formula	symmetry	functional	formation energy [eV/atom]
HgCd₂Se₂S	P3m1, #156	DFT-HSE06	-0.6
trirutile iron tellurate	-	r2SCANh	-1.5
LiCo8Ni23	P4/mmm	DFT-r2SCAN	0.0
CaNi₃Al₂	P6/mmm, #191	DFT-r2SCAN	-0.5